Simulation summary

PBEsol run on rhombohedral aluminum carbide, (11-20) slab, 6.7 Å thick film finished: IP = 4.80 eV
PBEsol run on rhombohedral lanthanum aluminate [#167], (11-20) slab, 5.4 Å thick film finished: IP = 5.87 eV
PBE+D3 run on rhombohedral InSe (indium monoselenide) [#160], 2D slab, 1L finished: IP = 6.00 eV
rev-vdW-DF2 run on FeCoP2S6 [C2], sheet, 1 layer finished: IP = 5.29 eV
LDA run on stishovite (silica) [#136], (1 1 0) slab, 11.8 Å thick film finished: IP = 8.28 eV; vs lab value: SiO2 (amorphous): ionisation energy = 9.4 eV
PBE run on CdHgZn2S4 [P3m1], (11-20) surface, 9.8 Å film finished: IP = 5.79 eV
PBE0@PBE run on orthorhombic SrI2 (strontium iodide) [#62], (0 0 1) slab, 12.8 Å thick film finished: IP = 7.91 eV
revPBE+D3 run on rhombohedral Al5AsP4 [#160], (11-20) slab, 7.8 Å thick film finished: IP = 5.40 eV
PBE0@PBE run on monoclinic Bi2S3Sb2Se3 [#8], 2D slab, 1L (remark: doubtful) finished: IP = 6.48 eV
HSE06 run on STe3W2, 2D slab (remark: doubtful) finished: IP = 4.88 eV
r2SCAN+rVV10 run on α-SnO [P4/nmm], sheet, 1 layer finished: IP = 5.85 eV; vs lab value: SnO (P4/nmm): ionisation energy = 4.65 eV (film, p-type, measured in air, photoelectron spectroscopy in air)
PBE+D4 run on rock-salt BaO [Fm-3m], (110) surface, 11.9 Å film finished: IP = 2.68 eV; vs lab value: BaO (Fm-3m): ionisation energy = 5 eV (photoemission threshold)